Calculated properties

Crystal  Space group  Case  Method  Remark  Result
V4MoAl  P4/mmm  -  LAK  -  density of states within about 0.4 eV of the Fermi level 0.900 states/eV per atom
In2SeS  Pmn2_1  isolated sheet, layer number N = 1  r2SCAN+D3(BJ)  -  formation energy -0.7 eV/atom
Rb4Hg2O  C2/m  (010)-oriented surface, film thickness 6.3 Å  DFT (r2SCAN)  -  surface energy 0.2 J/m2
VIr2Zn  P4/mmm  (110)-oriented surface, film thickness 3.9 Å  HSEsol  -  work function 5.0 eV
PdSi3P4  I-42m  gallium substitutional on silicon (site 1 of 2), site fraction 1/12  SCAN  -  substitution energy -0.1 eV
Ba4CaZn  P4/mmm  -  DFT (PBEsol)  -  formation energy 0.0 eV/atom
InGa3Al3P7  R3m  neutral gallium vacancy (site 2 of 3), supercell of 42 atoms  TASK  doubtful  net spin moment of the cell 1 μB
VNbO4  I41/a  (001) surface, 7.6 Å film  r2SCAN+D3(BJ)-ATM  -  ionization potential 5.1 eV